Calculated properties

| compound | symmetry | case | theory | remark | defect formation enthalpy ΔH_f [eV] |
|---|---|---|---|---|---|
| MoNiAu2 | P4mm | neutral molybdenum-on-nickel antisite, 32-atom supercell, elemental reference states | r²SCAN | doubtful: the cells may differ in a second way, such as a distortion that only some of them made, so their differences needn't come from the stated change | 0.44 |
| Cu3Si | C2/m | neutral carbon interstitial defect, supercell size: 32 atoms, chemical potential limit: Cu-rich | MACE-MPA-0 (machine-learned potential) | - | 2.55 |
| Ga6Al2As7Sb | Pmm2 | neutral vacant gallium site (site 3 of 3), 32-atom supercell, elemental reference states | GGA-PBEsol | - | 2.80 |
| In5AlAs6 | Pm | neutral arsenic-on-indium antisite (site 3 of 5), 24-atom supercell, elemental reference states | GGA-PBEsol | - | 1.49 |
| V5GaGe2 | C2/c | neutral Ge-on-Ga antisite, 32-atom cell, from the pure elements | SevenNet-l3i5 (machine-learned potential) | - | -0.25 |
| Ti2RuB2 | P4/mbm | neutral vacant titanium site, 30-atom supercell, elemental reference states | r²SCAN | - | 5.40 |
| Cr3N | P312 | neutral He interstitial, 24-atom cell, N-rich | MS1 | doubtful: it includes the strain energy of another functional's geometry | 2.76 |
| Sr2PdAg | P21/m | neutral O interstitial, 32-atom cell, from the pure elements | SevenNet-0 (machine-learned potential) | - | -3.60 |
| SrBeAsH | P3m1 | neutral H interstitial, 36-atom cell, from the pure elements | HSE | doubtful: it includes the strain energy of another functional's geometry | 1.77 |
| ordered Ge0.5625Si0.4375 | Pmm2 | neutral vacant silicon site (site 4 of 7), supercell size: 32 atoms, chemical potential limit: Ge-rich | PET-OMAD-S (machine-learned potential) | - | 2.53 |
| W3MoGe2Si6 | C2/m | neutral vacant silicon site (next to 3 Ge, 2 Si and 5 W), 36-atom supercell, elemental reference states | r²SCAN | - | 2.17 |
| Mg2Cu3Zn | P63/mmc | neutral Mg-on-Zn antisite, 36-atom cell, from the pure elements | SG4 | doubtful: it includes the strain energy of another functional's geometry | 0.59 |
| Nb2Co2GaBi | I-42d | neutral vacant cobalt site, 24-atom supercell, elemental reference states | GGA-PBEsol | - | 2.57 |
| CaIn2Bi | P4/mmm | neutral calcium-on-bismuth antisite, 32-atom supercell, elemental reference states | GGA-PBEsol | - | 0.20 |
| CuCo2Te4 | I41/amd | neutral Cu-on-Co antisite, 28-atom cell, from the pure elements | PET-OMat-S (machine-learned potential) | - | 0.73 |
| Y3PdIn5 | P31m | neutral yttrium-on-indium antisite (9-fold site), 27-atom supercell, elemental reference states | r²SCAN | - | 2.79 |
| Si4C3Ge | Amm2 | neutral vacant germanium site, 32-atom supercell, elemental reference states | GGA-PBEsol | - | -0.71 |
| HgZn3SSe3 | P1 | neutral Hg-on-Zn antisite (next to 2 S and 2 Se), 32-atom cell, from the pure elements | LDA | doubtful: it includes the strain energy of another functional's geometry | 0.91 |
| Mg3AgIn | Pm-3m | neutral vacant magnesium site (14-fold site), 30-atom supercell, elemental reference states | HSE | doubtful: it includes the strain energy of another functional's geometry | 0.10 |
| TlGeSbBr6 | P312 | neutral hydrogen interstitial defect, 27-atom supercell, elemental reference states | r²SCAN | - | 2.24 |
| InAl6P4As3 | R3m | neutral arsenic-on-aluminum antisite (site 3 of 6), 42-atom supercell, elemental reference states | LDA | doubtful: it includes the strain energy of another functional's geometry | 2.38 |
| Ti3TaC | C2/m | neutral vacant titanium site (13-fold site), 30-atom supercell, elemental reference states | GGA-PBEsol | - | 3.15 |
| In2Al2N3P | P3m1 | neutral phosphorus-on-indium antisite (4-fold site), 32-atom supercell, elemental reference states | r²SCAN | - | -1.85 |
| Rb2Ag2ZrSe2Te2 | C2 | neutral Se vacancy, 36-atom cell, from the pure elements | GGA-PBEsol | - | 3.31 |
| MgZn3SeTe3 | R3m | neutral Se-on-Te antisite (site 3 of 3), 32-atom cell, from the pure elements | r²SCAN | - | -0.46 |
| MgZn3Si2O8 | C2 | neutral vacant silicon site, 28-atom supercell, elemental reference states | GGA-PBEsol | - | 14.78 |
| ScZn2 | P63/mmc | neutral vacant zinc site (12-fold site), supercell size: 36 atoms, chemical potential limit: Zn-rich | HSE | doubtful: it includes the strain energy of another functional's geometry | 1.56 |
| Pd9CuIn2 | P4/mmm | neutral copper-on-indium antisite, 24-atom supercell, elemental reference states | optB86b-vdW | doubtful: it includes the strain energy of another functional's geometry | 1.57 |
| Sr2Mg2Sb3 | P-1 | neutral vacant strontium site (11-fold site), 28-atom supercell, elemental reference states | HSE | doubtful: it includes the strain energy of another functional's geometry | 4.35 |
| WPt5 | R32 | neutral W vacancy, 24-atom cell, W-rich | PET-OMat-S (machine-learned potential) | - | 1.78 |
| SnGe5 | P-3m1 | neutral Ge vacancy (site 3 of 5), 36-atom cell, Sn-rich | GGA-PBEsol | doubtful | 1.82 |
| Ga4Al2P3Sb3 | Pm | neutral aluminum-on-gallium antisite (next to 3 P and 1 Sb), 24-atom supercell, elemental reference states | PET-OMat-S (machine-learned potential) | - | -0.31 |